the gas-phase dissociative electron attachment e⁻ + SiH(NEt2) → Si(NEt2)⁻ + H was studied in B2GP-PLYP-D3(BJ)//ωB97X-D3(BJ) (remark: not checked against measurements; a ground state's spin is unsure), where its thermochemical threshold Eth(0 K) equals 3.06 eV.
Within r²SCAN, an O atom (bonded to 3 In; 3.21 Å from the defect) at an O vacancy (charge +2; the missing O was bonded to 4 In; nearest metals In at 2.2 Å, In at 2.5 Å, In at 2.9 Å, In at 3.0 Å and In at 3.6 Å) in amorphous In₂O₃ (a-In₂O₃) (remark: such values missed their lab check; a learned potential made the glass; the sign means little, as η is near 1) is found to have a C_Q(¹⁷O) of 5.11 MHz and a η (EFG) of 0.90.